Calculated properties

CrB-type ZrSi, neutral hydrogen interstitial (H<sub>i</sub>), 24-atom cell, Si-rich; GGA-PBE (remark: doubtful: it includes the strain energy of another functional's geometry); formation enthalpy: 0.19 eV
HfZrO<sub>4</sub> [No. 88], neutral oxygen vacancy (VO), 24-atom cell, from the pure elements; GGA-PBE; formation enthalpy: 5.91 eV